First-principles data

SrMgZn2F8(010) slab [Cmmm], 10.6 Å slab by MACE-MPA-0 (machine-learned potential) -> γ_surf 0.42 J/m^2
MoIr(110) slab [P4/mmm], 3.9 Å slab by DFT (PBEsol) -> theoretical band gap E_g 0.00 eV [observed: bulk MoIr (Pmma): band gap 0 eV (a metal, no gap)]
Rh2AgGa2 [P4/mbm], neutral Rh-on-Ag antisite, 30-atom cell, from the pure elements by vdW-DF3-opt1 (remark: doubtful: it includes the strain energy of another functional's geometry) -> energy of formation 0.21 eV
LaMn2SiN [Cmcm] by r2SCAN meta-GGA (remark: not the ground state) -> electronic density of states near the Fermi level (within about 0.2 eV) 0.768 states/eV per atom, degree of spin polarisation around E_F 30.19 %, highest spin moment of any atom 2.359 μB
Na2InBiI6 [R3], arsenic on the bismuth site, 1/4 substitution by vdW-DF-C09 (remark: doubtful: it includes the strain energy of another functional's geometry) -> substitution energy 1.05 eV
LaPtGa3 [I4mm], (100) surface, 8.7 Å film by r2SCAN meta-GGA -> γ_surf 1.19 J/m^2
Hf4RhCu [P4/mmm] by r2SCAN meta-GGA -> unit cell dimension a 3.208 Å, c-axis length 10.86 Å, ρ 13.07 g/cm3, mean distance to the closest neighbouring atom 2.829 Å, min. internuclear distance 2.815 Å
BaSr2Fe2PbO9 [P-3m1] by SevenNet-l3i5 (machine-learned potential) (remark: doubtful: the cell and its end members may not have kept one structure) -> ΔH_mix relative to Ba3Fe2PbO9 (P-3m1) and Sr3Fe2PbO9 (P-3m1) 8.904 meV atom⁻¹